{"compound": "O10 Ta3 V1", "space_group": "Pm", "system": "biaxial ε_∥ = +1.6%, (001) plane", "method": "DFT (PBE)", "cell volume per atom [Å^3/atom]": 14.0}